crystal, space group, theory, result
Hf4Se, I-42d, r²SCAN, "lightness (L*) 78; CIELAB a* (+ red, − green) 0.00; b* value 3; CIELAB chroma 3"
BaNdFe2O5, P4/mmm, r2SCAN+U, electron DOS mass mde 8.2 m_0; 300 K effective density of conduction-band states NC 5.9e+20 per cm³; separation between the lowest conduction band and the next one of the same spin 0.47 eV; mh 1.8 m_0; valence-band density-of-states effective mass 7.5 m_0; valence-band effective DOS at 300 K 5.2e+20 per cm³